Q: What does hybrid DFT (HSE06) give for Ba on Hf's site in monoclinic HfO2 [P21/c] (remark: the host may rearrange around Ba_Hf(+1); a lower state of Ba_Hf(+1) may be missing; the host may rearrange around Ba_Hf(0))?
A: The donor level (+1/0) above Ev is 0.71 eV and the donor level (+1/0) below Ec is 4.97 eV.

Q: What does r²SCAN+rVV10 give for the (100) surface of Ba6ZrS8 [Fm-3m] (ending in S over Ba4S2, from the bulk band edges)?
A: The IP is 4.5 eV.

Q: What does hybrid DFT (HSE06) give for the (-111) surface of AgBSe2 [P-1] (ending in Ag over Se, from the bulk band edges)?
A: The CBM depth below vacuum is 4.0 eV.

Task: estimate the DFT (r2SCAN) result for the (110) facet of CrGa4 [#229] (a half-occupied layer of Ga termination above CrGa2).
Answer: outward displacement of the outermost Ga atoms relative to the slab centre -0.20 Å